First-principles data

Compound	Symmetry	System	Theory	Remark	Shortest Ta-C distance (among the unstrained crystal's neighbours, at the highest stress) [Å]	Longest Ta-C distance (among the unstrained crystal's neighbours, at the highest stress) [Å]
cubic TaC	Fm-3m	under [111] uniaxial tensile stress	r2SCAN	past the first instability in r2SCAN	2.4	2.40